DFT results

compound  space group  system  method  remark  result  experimental value
Si2CGe  Pmn21  -  r²SCAN  -  electronic density of states near the Fermi level (within about 0.2 eV) 0.111 states/eV per atom  -
TiMoN<sub>2</sub>(11-20) slab  P-6m2  film thickness 8.6 Å  PET-OMAD-S (machine-learned potential)  -  surface energy 2.28 J/m²  -
TaNbC<sub>2</sub>  R-3m  -  LDA  -  unit-cell parameter a 3.131 angstrom; c-axis length 15.34 angstrom  -
HfTiSe<sub>4</sub>  P-3m1  -  rev-vdW-DF2  -  electronic density of states near the Fermi level (within about 0.4 eV) 0.292 states/eV per atom  -
GeHf<sub>5</sub>N<sub>8</sub>  Pm  -  PBE  -  average volume per atom 15.6 A^3/atom  -
WMo<sub>3</sub>SeTe<sub>7</sub>  P3m1  Te-site As (site 5 of 7), 1 of 28 replaced  r2SCAN+rVV10  doubtful: the moment doesn't fit the electron count, so bands are partly filled on this k-mesh  net spin magnetization integrated over the cell 0.875 Bohr magnetons; maximum spin magnetic moment on a single atom 0.127 Bohr magnetons  -
barium strontium hafnium oxide (BaSrHf2O6)  Fm-3m  -  SevenNet-l3i5 (machine-learned potential)  -  Debye temperature from elastic constants 481.3 K  -
HfSnS<sub>4</sub>(110) slab  Imma  film thickness 10.3 Å  PBE  doubtful: it includes the strain energy of another functional's geometry  surface energy 0.33 J/m²  -
Al<sub>2</sub>TeSe  R3m  neutral native Al interstitial, 28-atom simulation cell  PBE+D3(BJ)  -  largest host-atom relaxation distance 0.333 angstrom  -
BeZnO<sub>2</sub>(110) slab  I-42d  film thickness 9.0 Å  PBE+D3(BJ)  doubtful: it includes the strain energy of another functional's geometry  surface energy 1.47 J/m²  -
WMoS<sub>4</sub>  Pm  two-dimensional crystal, 1 layer thick  revPBE  -  CBM depth below vacuum 3.91 eV  -
YScN2  C2/m  (010) surface, 5.0 Å film  PBEsol  -  ionization potential (IP) 3.14 eV  -
FeNiTe<sub>2</sub>  P-3m1  -  PET-OMat-S (machine-learned potential)  without LO-TO splitting  maximum zone-center phonon frequency (no LO-TO splitting) 219 cm^-1  -
Li<sub>2</sub>Sn<sub>5</sub>(100) slab  P4/mbm  film thickness 15.2 Å  PBEsol  -  surface energy 0.54 J/m²  -
Au4Ag  C2/m  (001) surface, 12.3 Å film  PBE+D3  -  electronic density of states near the Fermi level (within about 0.2 eV) 0.289 states/eV per atom  -
h-BN-type MgO(10-10) slab  -  film thickness 15.2 Å  HSE06  -  calculated direct band gap 4.521 eV  bulk MgO (rocksalt, Fm-3m): band gap = 7.67 eV (direct)
PtNiGe<sub>2</sub>(010) slab  P2<sub>1</sub>/m  film thickness 7.2 Å  PBEsol  -  vacuum work function 4.74 eV  -
SnGe<sub>3</sub>  R3m  Ge-site As (next to 1 Ge and 3 Sn), 1 of 21 replaced  PBE  doubtful  electronic density of states near the Fermi level (within about 0.4 eV) 0.136 states/eV per atom  -
InGaS<sub>3</sub>(10-10) slab  R32  film thickness 5.6 Å  PBE  -  ionization potential (IP) 6.37 eV  -
Ni<sub>2</sub>Cl<sub>3</sub>Br  C2/m  two-dimensional crystal, 1 layer thick  LDA  -  m<sub>e</sub>* 1.81 mₑ  -
HfTiO<sub>4</sub>  P2<sub>1</sub>  neutral vacancy on the O sublattice (site 1 of 4), 24-atom cell, μ<sub>i</sub> = μ<sub>i</sub>(pure element)  PBEsol  -  ΔE<sub>f</sub> 5.65 eV  -
WGe<sub>2</sub>(101) slab  I4/mmm  film thickness 9.3 Å  optB86b-vdW  -  surface energy 1.72 J/m²  -
orthorhombic PbCl<sub>2</sub>(010) slab  -  film thickness 4.5 Å  LDA  doubtful: it includes the strain energy of another functional's geometry  surface energy 0.31 J/m²  -
Li<sub>2</sub>O(111) slab  Fm-3m  film thickness 13.4 Å  PBE  -  CBM depth below vacuum 0.98 eV  -
Pb<sub>3</sub>Sn<sub>2</sub>S<sub>5</sub>(010) slab  C2/m  film thickness 5.8 Å  LDA  -  calculated electronic band gap 1.34 eV  -
In<sub>2</sub>Ga<sub>3</sub>As<sub>5</sub>  Cm  neutral In antisite on the Ga site (site 3 of 3), 40-atom cell, μ<sub>i</sub> = μ<sub>i</sub>(pure element)  MACE-MPA-0 (machine-learned potential)  -  ΔE<sub>f</sub> 0.19 eV  -
Ta4CN2  I4/mmm  O substituting for N, 10% O  PBE  -  electronic density of states near the Fermi level (within about 0.4 eV) 0.421 states/eV per atom  -
SnGeSeTe(010) slab  R3m  film thickness 6.3 Å  PBEsol  -  surface energy 0.44 J/m²  -
α-SnS  -  S-site P, 1-in-16 doping, with +2.4% equibiaxial strain parallel to (100)  rVV10  -  unit-cell parameter a 11.23 angstrom; b-axis length 4.162 angstrom; c-axis length 4.541 angstrom; average of the 3 shortest interatomic distances from the doping site 2.718 angstrom; volume change per atom -0.895 %  -
SnGeO<sub>4</sub>(010) slab  Cmmm  film thickness 6.6 Å  HSE06@PBE  -  calculated direct band gap 2.679 eV  -
CsRbI2  -  (11-20) film, about 11 Å thick ({110} on the underlying cubic axes), with K for the outermost Rb  PBE  -  CBM depth below vacuum 1.85 eV  -
PtPdSi2  Pmc21  (010) surface, 6.1 Å film  vdW-DF-cx  -  electronic density of states near the Fermi level (within about 0.2 eV) 0.483 states/eV per atom  -